Simulation summary

According to r2SCAN+rVV10, a short-circuited Pt(111)/wurtzite Al$_{0.67}$Sc$_{0.33}$N(0001)/Pt(111) capacitor (8 cation planes thick, ordered alloy with zigzag chains of the rarer cation, fcc Pt strained to fit the film, abrupt single-domain model, polarized from bottom to top, with one added N atom in the layer of cation plane 6 from the bottom, one per 55 Å², neutral cell, planes counted from the interface that the polarization points away from) (remark: not checked against measurements) has a defect-induced band shift relative to the Fermi level in cation plane 7 of 0.02 eV and a defect-induced band shift relative to the Fermi level in cation plane 8 of 0.02 eV.